crystal & symmetry & case & theory & remark & result \\
\hline
Ni8Ga2Sb & C2/m & - & PBEsol+DMFT & - & largest long-lived d-shell local moment in the paramagnetic state 0.109 μ_B; largest instantaneous d-electron local moment 0.998 μ_B; quasiparticle mass enhancement 1.516 \\
tetragonal Ta₈Pd & I4/mmm, #139 & - & vdW-DF2 & - & near-Fermi-level density of states (DOS, window half-width ≈ 0.4 eV) 0.868 states/eV per atom \\
IrPd3In4 & P4/mmm & neutral In vacancy (next to 6 In and 8 Pd), 32-atom cell & MS-PBEl & - & near-Fermi-level density of states (DOS, window half-width ≈ 0.4 eV) 0.367 states/eV per atom \\
tetragonal Ta₄NbGe₃ & I4/mcm, #140 & - & SevenNet-l3i5 (machine-learned potential) & - & cell volume per atom 16.9 Å3/atom \\
trigonal BaYPt₂P₂(11-20) slab & P-3m1, #164 & 6.2 Å thin film & r2SCAN+D3(BJ)-ATM+SOC & - & specific surface energy 1.35 J/m^2 \\
tetragonal Ta₈Pt(100) slab & I4/mmm, #139 & 14.4 Å thin film & HSE06 & doubtful: it includes the strain energy of another functional's geometry & specific surface energy 3.39 J/m^2 \\
tetragonal CaRuB(100) slab & P4/nmm, #129 & 9.9 Å thin film & HSE06 & - & calculated band gap 0.00 eV \\
cubic Mn₂NiAs & F-43m, #216 & - & PET-OMat-S (machine-learned potential) & - & cell volume per atom 12.3 Å3/atom \\